Calculated properties

Within r2SCAN + spin-orbit coupling, hole carriers in SrAg2Te2 in P-3m1, #164 is found to have a peak thermoelectric power factor per relaxation time at 300 K of 5.4 ×10¹⁰ W/(m K² s), a peak thermoelectric power factor per relaxation time at 600 K of 16 ×10¹⁰ W/(m K² s) and a peak thermoelectric power factor per relaxation time at 900 K of 30 ×10¹⁰ W/(m K² s).